DFT results

one Al adatom at the A step of Re(0001), the step with a square microfacet; transition-state theory on RPBE with r2SCAN+rVV10's prefactor (remark: the same calculation in r2SCAN+rVV10 missed its lab check on barriers); single-path hop rate of a step-attached adatom along the step foot at 25 °C 940 s⁻¹; single-path hop rate of a step-attached adatom along the step foot at 100 °C 89000 s⁻¹; single-path hop rate of a step-attached adatom along the step foot at 250 °C 1.6e+07 s⁻¹; single-path hop rate of a step-attached adatom along the step foot at 400 °C 2.9e+08 s⁻¹
zinc-blende AlSb, sodium-on-aluminum substitution, N_defect = 1e20 cm^-3, charge state -2, free-carrier scattering omitted; PBEsol (partly with r2SCAN force constants) + T-matrix and Boltzmann transport (remark: the same calculation in r2SCAN missed its lab check on dopants that give free carriers; the defect's scattering is probably a little low; rough, as an atom is too loosely held to be harmonic); phonon thermal conductivity at 300 K with mean free paths limited to 20 nm by boundary scattering 3.22 W/mK; phonon thermal conductivity at 300 K with mean free paths limited to 100 nm by boundary scattering 5.59 W/mK; phonon thermal conductivity at 300 K with mean free paths limited to 1000 nm by boundary scattering 8.23 W/mK
a single Pt adatom on Al(111) under 3% of biaxial compression; RPBE (remark: not checked against measurements); ΔE_hop, easy direction 0.111 eV; adatom–substrate atom exchange barrier 0.445 eV
α-GaN, defect pair of interstitial nitrogen and an iron-on-gallium substitution, total magnetic moment 3 μB for q = +1 and 4 μB for q = 0, metastable configuration at q = +1; DD-r2SCAN (remark: may be a broken-symmetry spin state; such barriers missed their lab check, and real ones can be far lower); height of the crossing point above the initial-state minimum in the configuration coordinate diagram, electron capture at q = +1 0.63 eV; Marcus barrier for electron capture in charge state +1 0.49 eV; classical h⁺ capture barrier (CCD curve crossing, q_initial = 0) 0.64 eV; Marcus-theory energy barrier to hole capture, initial charge 0 0.50 eV
silicon-doped Hf0.25Zr0.75O2 in the polar Pca2_1 phase, Si on 3.12% of cation sites, zero stress, one Zr24Hf7SiO64 SQS supercell, coherent switching path through the t-phase; LDA (remark: not checked against measurements); polarization reversal barrier 21.4 meV per formula unit; energy of the switched state relative to the initial state, with the dopant sites unchanged 0.1 meV per formula unit; ½ΔP on switching, c-axis component 51.4 μC/cm2
Cl loss from adsorbed Al(CH3)Cl2 to give Al(CH3)Cl* and Cl* on Al/Co-terminated CoAl(110) with 13.2 atoms/nm² of predeposited Al, surface cell area 0.91 nm²; RPBE//rev-vdW-DF2 (remark: a bond is so stretched that an adsorbate may be little more than its pieces; the saddle has no imaginary mode on a rigid slab; a reactant or product has no intact minimum; further bonds break past the saddle); transition-state energy relative to the adsorbed reactant 0.12 eV
Mo substituting for Si at the (011) twin boundary in MnP-type NiSi, 3.01 solute atoms per nm²; r²SCAN (remark: the solute's site lies off the boundary plane; the solute changed the boundary's structure); nearest-neighbor Mo-Ni distance (shortest) 2.52 Å; nearest-neighbor Mo-Si distance (shortest) 2.58 Å; Bader charge of the Mo solute 0.66 e; solute-induced expansion normal to the boundary (relative to the clean boundary) 0.18 Å
amorphous phase of In-Ga-Zn-O with 1:4:1 cation stoichiometry, O atom (neighbours Zn at 1.97 Å (which has 4 O), Zn at 2.00 Å (5 O), Ga at 2.06 Å (5 O), In at 2.25 Å (5 O)), 1 eV broadening applied, energies calibrated with the experimental ZnO peak, for defect-free quenched realization 6 after reorganising to a lower-energy structure; LAK with a full core hole on r2SCAN geometries (remark: such values missed their lab check; a learned potential made the glass); O K-edge onset energy (σ = 0.25 Mb) 532.20 eV; centre of gravity of the oxygen K-edge X-ray absorption spectrum over 528–548 eV 538.40 eV; position of the 1st of 2 absorption peaks at the O K edge 534.0 eV; E_peak (O K-edge XAS, 2nd of 2 peaks) 537.6 eV
clean TiN(100) surface after addition of 8.4 O/nm², recoil ejection of O from the surface, 11.04 eV O recoil perpendicular to and away from the surface, outermost site, 2 O–Ti surface bonds, cell area 0.71 nm², 0 K, one run; r2SCAN molecular dynamics; potential energy change ΔV at 4.76 fs along the trajectory 1.31 eV; potential energy change ΔV at 10.06 fs along the trajectory 3.86 eV; potential energy change ΔV at 15.3 fs along the trajectory 5.66 eV; potential energy change ΔV at 22.61 fs along the trajectory 6.84 eV; potential energy change ΔV at 31.05 fs along the trajectory 7.72 eV; potential energy change ΔV at 40.64 fs along the trajectory 8.25 eV
initially clean Cu(111) with 13.7 H atoms added per nm², recoil ejection of H from the surface, 2.76 eV H recoil perpendicular to and away from the surface, outermost site, 3 H–Cu surface bonds, cell area 0.66 nm², 0 K, one run; r2SCAN molecular dynamics; surface-normal KE of H (t = 2.42 fs) 2.20 eV; surface-normal KE of H (t = 5.38 fs) 1.16 eV; surface-normal KE of H (t = 9.9 fs) 0.43 eV; surface-normal KE of H (t = 15.62 fs) 0.22 eV
a-Si2N2O with coverages of 1.7 nm⁻² for NH2, 3.4 nm⁻² for OH and 3.4 nm⁻² for NH, etch step (*NH)2(*O)Si(OH) + HF(g) + HF(g) → (*NH)2SiF(OH) + *OH + HF(g) (HF breaking the Si-O back bond, with a second HF as the proton's relay), Si site, starting coordination 2 O (1.62, 1.66 Å) + 2 N (1.70, 1.73 Å), rupture of the 1.66 Å bond, lateral cell area 1.18 nm²; HSE06-D3(BJ)//r2SCAN+rVV10 (remark: its edge-sharing tetrahedra may be unusually reactive; one patch of a glass that a learned potential made; one site of one small amorphous model; the surface is metastable, as it has a lower form); theoretical electronic gap of the thin product slab (surface states included, no gas-phase products present) 5.25 eV; highest occupied energy level of the slab relative to vacuum after the reaction step and removal of any gaseous product -6.76 eV; lowest unoccupied orbital energy ε_LUMO of the slab relative to E_vac (post-step, any volatile product removed) -1.51 eV
solid C8H18S2Te (SMILES CC(C)(C)S[Te]SC(C)(C)C), crystalline molecular solid, C2/c symmetry, primitive-cell Z = 2; r2SCAN+rVV10//rev-vdW-DF2 (remark: the same calculation in rev-vdW-DF2 missed its lab check on differences between like compounds; melting and decomposition are ignored); decadic logarithm of the saturation pressure p_sat in Pa at 25 °C -0.8; decadic logarithm of the saturation pressure p_sat in Pa at 50 °C 0.6; decadic logarithm of the saturation pressure p_sat in Pa at 100 °C 2.7; decadic logarithm of the saturation pressure p_sat in Pa at 150 °C 4.3; subl. temp. (VP = 1 mmHg) 358 K
elementary step SiHCl3* → SiHCl2* + Cl* on CoSi(100) (Co/Si termination) precovered with 8.5 Cl nm⁻², surface cell area 1.17 nm²; RPBE//rev-vdW-DF2 (remark: the saddle has no imaginary mode on a rigid slab; the layer rearranges into a higher form than its reference, and a lower one may exist; it binds differently on the clean surface); TS energy shift, covered minus clean surface, gas-referenced 4.46 eV
amorphous InGaO_x (In/Ga = 2/1), In atom (bonded to 5 O; 3.99 Å from the defect) at interstitial H (charge +1; as a hydroxyl; nearest metals In at 2.3 Å, Ga at 2.4 Å, Ga at 2.7 Å, In at 3.0 Å and In at 3.2 Å); LAK on r2SCAN geometries (remark: such values missed their lab check, which had only other elements; a learned potential made the glass); ¹¹⁵In C_Q -269 MHz
gas-phase dissociative electron attachment e⁻ + Hf(GeH3)(NMe2)3 → Hf(NMe2)3⁻ + GeH3; B2GP-PLYP-D3(BJ)//ωB97X-D3(BJ) (remark: not checked against measurements); thermochemical threshold E_th(0 K) 3.10 eV
bare β-Mo2N(001), ordered monolayer of the thiol C8H18S (R-SH → RS* + ½ H2, R = octyl), 5.54 molecules per nm², 1 per cell; BEEF-vdW on rev-vdW-DF2 geometries (remark: this kind of calculation missed its lab check; r2SCAN+rVV10's magnetism here may be an artefact; such changes were mostly too negative); work function change upon coating -1.17 eV